Relaxed structures from a DFT study of RuCp2 adsorbed on amorphous Si2N2O with 1.7 NH2, 3.4 OH and 3.4 NH per nm²

They can include metastable forms and reference structures, such as a clean host or a free molecule. Learned potentials proposed many of the starting structures, and made any amorphous part.

A slab (C10H34N38O18RuSi35), relaxed in r2SCAN+rVV10 with the first 43 atoms held:
136
Lattice="10.922 0 0 0.0679 10.7905 0 0 0 33" pbc="T T F"
H 0.708 9.594 5
H 10.115 7.177 5.79
N 0.896 10.101 5.853
H 7.609 5.787 5.981
H 4.85 7.588 6.139
H 3.106 3.447 6.18
H 0.412 4.178 6.151
H 6.426 8.573 6.28
H 3.903 5.499 6.486
H 7.761 3.693 6.649
O 9.733 1.228 6.785
H 4.053 0.94 6.923
N 7.094 8.241 6.956
Si 10.594 10.637 6.956
N 2.712 3.195 7.079
Si 4.576 6.609 7.206
Si 7.427 6.565 7.23
Si 10.137 7.73 7.165
N 9.49 9.339 7.226
N 7.232 0.273 7.261
Si 1.631 9.395 7.302
H 3.095 9.39 7.338
N 7.762 3.068 7.436
Si 1.142 3.917 7.402
H 6.286 0.528 7.525
Si 8.35 1.5 7.583
N 0.922 7.84 7.628
Si 3.59 1.934 7.909
Si 7.85 9.495 7.861
N 6.018 6.035 8.082
N 8.939 6.819 8.06
N 0.775 10.541 8.269
N 3.588 7.161 8.469
O 0.424 2.97 8.571
N 1.164 5.246 8.554
Si 1.85 6.815 8.665
O 4.874 2.335 8.835
O 2.588 1.441 9.069
Si 8.107 3.356 9.133
N 8.503 1.684 9.304
N 9.365 4.446 9.44
Si 9.002 6.091 9.548
Si 0.161 4.258 9.594
Si 1.455 0.443 9.607
N 7.653 9.661 9.616
Si 6.161 5.468 9.729
N 6.686 3.829 9.955
Si 3.834 7.183 10.184
Si 7.766 0.539 10.26
Si 5.567 2.565 10.29
O 10.335 6.604 10.297
N 2.103 7.258 10.346
O 2.446 10.039 10.271
N 7.523 6.31 10.387
O 4.798 5.9 10.502
N 0.425 1.044 10.879
N 6.269 1.113 10.98
O 4.391 8.396 11.115
Si 1.801 8.783 11.063
N 0.13 9.108 11.067
O 4.59 3.365 11.291
N 0.424 4.019 11.321
Si 7.959 9.216 11.331
N 8.799 10.733 11.542
Si 10.423 7.641 11.555
Si 10.467 10.615 11.679
Si 0.829 2.414 11.866
Si 8.002 6.412 12.029
N 8.823 7.915 11.975
N 2.448 2.216 12.321
N 6.641 9.348 12.439
Si 5.931 0.195 12.476
Si 3.671 3.368 12.592
Si 3.985 8.982 12.636
Si 10.749 5.075 12.703
N 8.987 5.152 12.748
N 0.367 6.746 12.707
N 2.308 8.688 12.712
N 4.316 10.687 12.777
O 3.162 4.814 13.09
O 10.897 2.148 13.262
N 6.879 6.448 13.294
O 10.743 10.47 13.303
Si 3.242 1.132 13.428
O 6.6 1.04 13.72
Si 6.445 8.094 13.706
Si 1.382 7.678 13.78
N 4.36 2.432 13.879
O 6.747 3.765 13.948
N 4.768 8.167 13.894
Si 7.731 5.061 13.988
Si 0.332 0.881 14.234
N 0.598 4.578 14.154
H 4.237 7.419 14.334
Si 5.998 2.388 14.415
N 2.013 0.708 14.543
H 0.33 3.684 14.535
Si 2.24 5.01 14.456
H 10.809 9.111 14.524
N 2.362 6.675 14.769
O 0.511 8.48 14.908
O 7.306 8.524 15.03
H 2.239 0.098 15.322
H 3.341 3.366 15.423
H 7.701 7.781 15.502
H 9.534 0.876 15.646
N 8.334 5.297 15.562
H 9.312 5.545 15.642
O 10.493 0.959 15.659
O 2.805 4.129 15.696
H 2.373 6.957 15.744
H 4.279 9.412 15.675
N 6.24 2.26 16.098
H 5.091 5.89 16.205
H 8.074 4.644 16.287
H 5.959 1.398 16.548
H 5.956 3.04 16.676
C 4.202 9.588 16.739
H 2.042 9.188 17.201
C 5.051 6.07 17.27
H 6.319 10.07 17.273
C 3.033 9.441 17.551
C 5.295 9.939 17.592
H 2.939 5.535 17.777
H 7.137 6.719 17.766
C 3.9 5.899 18.102
C 6.133 6.505 18.098
Ru 4.546 7.991 18.187
C 3.405 9.706 18.906
C 4.8 10.016 18.931
C 4.271 6.229 19.44
C 5.65 6.601 19.439
H 2.746 9.684 19.759
H 5.378 10.26 19.809
H 3.625 6.192 20.303
H 6.227 6.901 20.3
